{"formula": "Zn2CdHgS4", "sg": "P-42m", "xc": "DFT-HSE06", "mass density [g/cc]": 5.236, "average nearest-neighbour interatomic distance [Å]": 2.412, "lattice parameter a [Å]": 5.630, "c-axis lattice parameter [Å]": 5.724, "average distance from Cd to its 4 nearest neighbors [Å]": 2.531, "average distance from Zn to its 4 nearest neighbors [Å]": 2.369}
{"formula": "YVIr₂Al", "sg": "I-4m2, tetragonal", "xc": "DFT-HSE06", "heat of formation [eV atom⁻¹]": -0.8}